Calculated properties

compound  system  method  remark  result
dimer-reconstructed Si(100)-(2×1) surface with each dimer atom capped by one H  etch step (*Si)2(*SiH)SiF + HCl(g) → (*Si)2SiClF + *SiH2 (HCl breaking the Si-Si dimer bond), 1.18 nm² slab cell  r2SCAN+rVV10  not checked against measurements  adsorption energy of the unreacted molecule (negative = exothermic) -0.23 eV; ΔE_rxn (separated reactants → product) -1.12 eV
a-SiO2 with 4.1 OH/nm²  reaction (O)2HfCl2* + H2O → (O)2HfCl(OH)* + HCl (co-reactant's ligand exchange; following O-H* + HfCl4 → O-HfCl3* + HCl and then O-H* + O-HfCl3* → (O)2HfCl2* + HCl; the grafted Hf is bonded to two O and one OH of the surface), in-plane supercell area 1.45 nm²  ωB97M-V//r2SCAN+rVV10  not checked against measurements; one patch of a glass that a learned potential made  precursor-state adsorption energy before reaction (negative = bound) -1.11 eV; ΔE_rxn from the separated reactants to the separated products 0.36 eV; best-site reaction energy including product desorption, from separated reactants to separated products (best of the sites found) 0.25 eV; reaction energy ΔE, separated reactants → adsorbed products (before desorption) -0.10 eV; desorption energy of the gaseous product 0.46 eV